Computed values

- GaCrInF6 (C2), neutral F-site vacancy (site 3 of 3), 27-atom supercell: r2SCAN net spin moment of the cell 11 μB, largest spin moment on one atom 3.304 μB
- AlGa2N3 (P-4m2), neutral N-site vacancy (site 1 of 3), 48-atom supercell: PBEsol (remark: doubtful: the moment doesn't fit the electron count, so bands are partly filled on this k-mesh) net spin moment of the cell 0.852 μB, largest spin moment on one atom 0.039 μB
- HfLi2Cs2Se4 (C222), Cs-site Ba, substitution level 1/8: PBEsol (remark: doubtful: the moment doesn't fit the electron count, so bands are partly filled on this k-mesh) net spin moment of the cell 0.554 μB, largest spin moment on one atom 0.084 μB
- M-type lutetium tantalate (C2/c), Lu-site Te, substitution level 1/4: r2SCAN+D3(BJ) net spin moment of the cell 1 μB, largest spin moment on one atom 0.207 μB
- NpIn3 (Pm-3m), Y substituting for Np, 1 in 8: r2SCAN (remark: doubtful: the moment doesn't fit the electron count, so bands are partly filled on this k-mesh) net spin moment of the cell 5.253 μB, largest spin moment on one atom 4.049 μB
- NiTeO4 (Imma), neutral Li interstitial defect, 24-atom supercell: r2SCAN (remark: not the ground state; doubtful: the moment doesn't fit the electron count, so bands are partly filled on this k-mesh) net spin moment of the cell 8.542 μB, largest spin moment on one atom 1.667 μB
- FrMnO6At (P312), neutral Fr interstitial, 27-atom cell: BEEF-vdW (remark: not the ground state) net spin moment of the cell 8 μB, largest spin moment on one atom 2.489 μB
- AlIn3PSb3 (Pmm2), neutral interstitial P, 32-atom supercell: rMS-RPBEl net spin moment of the cell 0.999 μB, largest spin moment on one atom 0.197 μB